DFT results

At the DFT (LDA) level, the (110) face of VW3 intermetallic in Fm-3m (8.8 Å film) shows a surface energy σ of 3.77 J/m².